clean W(110), reaction C5H14NSi* → CH2* + C4H12NSi* at a full inhibitor layer of (dimethylamino)trimethylsilane (bound by SiMe3(NMe2) → SiC5H14N* + ½ H2; 2.0 per nm²), 1.48 nm² cell / rev-vdW-DF2//r2SCAN+rVV10 (remark: r2SCAN+rVV10 missed its lab check on layers' densities and losses) / activation energy E<sub>a</sub> 0.16 eV
OH-terminated amorphous HfO<sub>2</sub> (6.7 OH nm⁻²), reaction [C7H17NO2Si]H* + Hf(NMe2)4 → [C7H17NO2Si]Hf(NMe2)3* + HNMe2 (Hf(NMe2)4 = tetrakis(dimethylamido)hafnium) at a full inhibitor layer of (3-aminopropyl)triethoxysilane (bound by APTES + H* → SiC7H18NO2* + C2H6O; 1.7 per nm²), less one molecule per cell,, 1.19 nm² cell, gas at 10 Pa / transition-state theory on ωB97M-V//r2SCAN+rVV10 (remark: not checked against measurements; one patch of a glass that a learned potential made; the reference layer relaxed to a lower form; with estimated vibrations) / log10 of the net rate per site in s⁻¹ at 150 °C, ignoring competing reactions -9.0 / log10 of the net rate per site in s⁻¹ at 250 °C, ignoring competing reactions -7.9 / log10 of the net rate per site in s⁻¹ at 350 °C, ignoring competing reactions -7.5
bare TiN(100), reaction C6H9* + H2 → BuCCH + H* at a full inhibitor layer of 1-hexyne (bound by BuCCH → C6H9* + ½ H2; 5.6 per nm²), 1.78 nm² cell / optB88-vdW//r2SCAN+rVV10 (remark: r2SCAN+rVV10 missed its lab check on layers' densities and losses) / barrier height measured from the adsorbed state 0.68 eV / apparent barrier (transition state vs. separated reactants) 0.38 eV / energy of the adsorbed products relative to the separated reactants 0.20 eV / reaction energy between isolated reactants and isolated products 1.79 eV / net reaction energy with reactants and products at infinite separation and the surface annealed 1.22 eV / gaseous product desorption energy 1.59 eV
methylated a-SiO<sub>2</sub> (SiOCH model) with 2.8 Si-CH<sub>3</sub> and 1.4 OH per nm², reaction O-H* + Mn(iPr-amd)2 → O-Mn(iPr-amd)* + HiPr-amd (Mn(iPr-amd)2 = bis(N,N'-diisopropylacetamidinato)manganese), 1.45 nm² cell / optB88-vdW//r2SCAN+rVV10 (remark: not checked against measurements; one patch of a glass that a learned potential made; the slab may have a lower form) / energy of the adsorbed products relative to the separated reactants -2.33 eV / reaction energy between isolated reactants and isolated products -0.52 eV / gaseous product desorption energy 1.82 eV